DFT results

PBEsol predicts that the lead germanide PbGe7 (Pmm2, no. 25) (+3% shear deformation between [100] and [010]) has a density of states within about 0.2 eV of the Fermi level of 0.082 states/eV per atom, an energy relative to the unstrained cell of 1.794 meV/atom and a shear stress of 0.770 GPa.